First-principles data

We ran r²SCAN on an In atom (with a share of the trapped electrons; neighbours O at 2.17, 2.22, 2.23 and 2.27 Å; nearest metal Ga at 2.73 Å; 1.53 Å from the defect) at an O vacancy (charge 0; the missing O was bonded to 2 In and 1 Ga; nearest metals In at 1.5 Å, Ga at 1.7 Å, In at 2.5 Å, Zn at 3.2 Å and In at 3.5 Å) in InGaZnO4 (amorphous, low density, 5.53 g/cm³) (remark: not checked against measurements; a learned potential made the glass; with the core hole its sign may differ) and found that its initial-state In 1s binding-energy shift (relative to its element's mean in the defect-free film) is 0.23 eV and its initial-state In 1s binding-energy shift (relative to the same atom without the defect) is 0.48 eV.